Simulation summary

α-cristobalite SiO2(101) with 4.9 single silanols per nm², band of the O-H stretch of weakly hydrogen-bonded OH bonded to Si (the highest in wavenumber of 3 such; 2 modes per cell) at the reacting site after the step Hf-O-H* + ZrCl4 → Hf-O-ZrCl3* + HCl (earlier: HfCl4 binds at O-H and loses Cl as HCl, then H2O replaces the grafted group's Cl with OH, releasing HCl (three times)), 1.6 nm² cell / rev-vdW-DF2 (remark: not checked against measurements; the product may have lower forms) / IR band intensity per simulation cell (electric field along the surface normal): 23 km/mol
AlN, Ga_Al-V_Al, q = 0, S = 3/2, approximate Cs symmetry / PBEsol on HSE06 geometries / N↑ − N↓ summed over all Al atoms: 0.06 electrons / N↑ − N↓ summed over all Ga atoms: 0.00 electrons / N↑ − N↓ summed over all N atoms: 2.94 electrons
diamond cubic Si [Fd-3m], interstitial Rh, charge +1, spin 1, about Td symmetry, nucleus: Si with 4 Si at 2.35 to 2.36 Å, 4.54 Å from the atom with the most spin, mean of 12 alike / HSE06 / spin density integrated over the atom's Voronoi cell: 0.021 electrons / local s-channel spin population (PAW-sphere projection): 0.002 electrons / p-orbital spin population in the atom's PAW sphere: 0.009 electrons / d-projected spin magnetization within the atom's PAW sphere: 0.001 electrons
monoclinic HfO2 [#14], Nb_Hf-F_i, charge-state-specific ground-state geometry / r2SCAN (remark: not checked against measurements) / relaxation volume in charge state 0: 0.2 Å³ / dE_f/dε for biaxial strain in the (001) plane, tension positive, q = 0: 86 meV/% / strain derivative of the defect formation energy under uniaxial tension along [100], charge state 0: 38 meV/%